formula	space group	system	theory	volume [Å³/atom]
Na4Ag2Br3Cl3	Amm2, No. 38	-	AM05	24.1
PdSnF6	R-3, No. 148	-0.75% biaxial strain parallel to (0001)	mBEEF	15.5